{"formula": "ZrTiRu", "sg": "No. 107", "xc": "DFT-PBEsol", "density of states within about 0.2 eV of the Fermi level [states/eV per atom]": 0.917, "mean Fermi velocity [10⁵ m/s]": 3.092, "shear modulus (Hill average) [GPa]": 70.26, "Young's modulus (Hill average) [GPa]": 184.1, "elastic constant C11 [GPa]": 291.1, "elastic constant C12 [GPa]": 101.6}
{"formula": "TaWSi₂As₂", "sg": "No. 99", "xc": "r2SCAN+SOC", "calculated band gap [eV]": 0.00}
{"formula": "LaZn₅P", "sg": "No. 123", "xc": "PET-OMat-S (machine-learned potential)", "elastic constant C11 [GPa]": 62.11, "elastic constant C12 [GPa]": 62.48, "elastic constant C13 [GPa]": 39.68, "elastic constant C33 [GPa]": 90.29, "elastic constant C44 [GPa]": 7.41}
{"formula": "ordered Pt₂Ge₀.₅Si₀.₅", "sg": "No. 123", "xc": "DFT-HSE06", "lowest optical phonon at the zone centre (negative if imaginary) [cm⁻¹]": 72.69}
{"formula": "WZnAl₂", "sg": "No. 119", "xc": "r2SCAN+rVV10", "volume [Å³ per atom]": 14.4}
{"formula": "BeS", "sg": "F-43m", "case": "on the lattice of BeSe", "xc": "DFT-PBEsol", "calculated smallest direct gap [eV]": 4.373}
{"formula": "CuZn₂GaTe₄", "sg": "No. 121", "case": "-0.8% biaxial strain in the (100) plane", "xc": "optB88-vdW", "volume [Å³ per atom]": 28.6}
{"formula": "Al₃P₂As", "sg": "No. 21", "case": "at 1.5 GPa", "xc": "DFT-r2SCAN", "longest distance from P to its first shell of neighbours [Å]": 2.373, "change in volume [%]": -1.669}
{"formula": "AgCdAlTe3", "sg": "Cm", "xc": "DFT-PBEsol", "calculated smallest direct gap [eV]": 0.457}
{"formula": "Sn3Se4Te2", "sg": "P-3m1", "case": "-1.6% uniaxial strain along [11-20]", "xc": "r2SCAN+D3(BJ)", "lowest optical phonon at the zone centre (negative if imaginary) [cm⁻¹]": 16.38}
{"formula": "LuMoO₄I", "sg": "No. 12", "xc": "BEEF-vdW", "calculated smallest direct gap [eV]": 0.730}
{"formula": "NaS₂F₂", "sg": "No. 12", "xc": "DFT-r2SCAN", "mean distance from the S site to its first shell of neighbours [Å]": 1.860}